Simulation summary

Q: What does DFT (PBEsol) give for LuYAl2O6 (P-3m1)?
A: The cell volume per atom is 11.4 Å³/atom.

Task: estimate the DFT (PBE) result for Sr2BiTaO6 (Pmm2) (remark: doubtful: it includes the strain energy of another functional's geometry).
Answer: heat of formation -2.44 eV atom⁻¹

Task: estimate the DFT (PBE) result for AuAgZn2 (Fm-3m) (+2.4% (001) biaxial strain) (remark: without LO-TO splitting).
Answer: highest Γ-point phonon frequency 172 cm-1

Task: estimate the MACE-MPA-0 (machine-learned potential) result for MnCoPtPd (Pmmm).
Answer: softest optical mode frequency at q = 0 (negative if unstable) 105.7 cm-1

Task: estimate the DFT (PBE) result for TiTaSi2 (Pmmm).
Answer: heat of formation -0.39 eV atom⁻¹

Q: What does DFT (PBEsol) give for SnPbSi2P2As2 (Cm)?
A: The mean Si-site bond distance (CN = 5) is 2.511 Å.

Task: estimate the DFT (PBEsol) result for zinc-blende ZnS (F-43m).
Answer: lattice constant a 5.355 Å, ρ_calc 4.215 g/cm³, avg. NN distance rNN 2.319 Å, shortest center-to-vertex distance in the S coordination polyhedron 2.319 Å and longest S–X distance (X = first-shell neighbor) 2.319 Å
Experimentally, it has a = 5.409 Å (cubic) and a density of 4 g/cm³ (sphalerite, 298 K).

Q: What does DFT (PBEsol) give for SrMgTi2O6 (I4mm)?
A: The heat of formation is -3.04 eV atom⁻¹.